DFT results

- In2AlAsSb2 [Pm], +0.5% biaxial strain in the (010) plane: PBE a-axis length 7.819 Å, length of lattice vector b 4.463 Å, c lattice constant 11.06 Å, D$_{calc}$ 4.947 g cm⁻³, ⟨d$_{NN}$⟩ 2.676 Å, shortest Al nearest-neighbour distance 2.600 Å